DFT results

reaction MoO2(acac)2(g) + 15/16 (CH3)3CNH2(g) → Mo(s) + 19/8 CH3CCC(CH3)O(g) + 15/16 CH3CN(g) + 29/8 H2O(g), acac: acetylacetonate by ωB97M(2) with measured sublimation enthalpies (remark: the same calculation in ωB97M-V missed its lab check) → enthalpy change of the reaction at 298 K 6.80 eV
RuO4 (g) + 4 HCHO (g) = Ru (s) + 4 CO2 (g) + 4 H2 (g) by ωB97M-V with measured sublimation enthalpies (remark: this method missed its lab check) → enthalpy change of the reaction at 298 K -11.27 eV